{"compound": "PbCuI₃", "space_group": "R3̄", "method": "r2SCAN+rVV10", "shear modulus [GPa]": 7, "Young's modulus [GPa]": 19}
{"compound": "Ti₆BiSb", "space_group": "R3̄", "method": "DFT-PBE", "shear modulus [GPa]": 31, "Young's modulus [GPa]": 84}
{"compound": "lithium monosilicide", "space_group": "I4₁/a", "method": "r2SCAN+rVV10", "shear modulus [GPa]": 41, "Young's modulus [GPa]": 99}
{"compound": "TlCrS₂", "space_group": "R3m", "method": "DFT-r2SCAN", "shear modulus [GPa]": 32, "Young's modulus [GPa]": 82}
{"compound": "KZn₂As₂", "space_group": "I4/mmm", "method": "r2SCAN+rVV10", "shear modulus [GPa]": 17, "Young's modulus [GPa]": 44}
{"compound": "CsRb₃F₃", "space_group": "Pm3̄m", "method": "DFT-r2SCAN", "shear modulus [GPa]": 10, "Young's modulus [GPa]": 25}
{"compound": "GdPtHg", "space_group": "P6̄2m", "method": "DFT-r2SCAN", "shear modulus [GPa]": 30, "Young's modulus [GPa]": 82}
{"compound": "RbGa₂₅Ge₂₃Te₂₄", "space_group": "R3", "method": "r2SCAN+rVV10", "shear modulus [GPa]": 9, "Young's modulus [GPa]": 24}